Mo3Si [Pm-3n], dissolved Li, rich limits set by the pure elements or spontaneous vacancies, ignoring other compounds
functional: PBEsol on r²SCAN geometries
remark: the same calculation in r2SCAN missed its lab check
equilibrium activation energy for diffusion by the Mo vacancy mechanism, relative to its most stable site (Mo-rich limit): 5.06 eV
Q (V_Mo mechanism, equilibrium, Si-rich, from the most stable site): 4.06 eV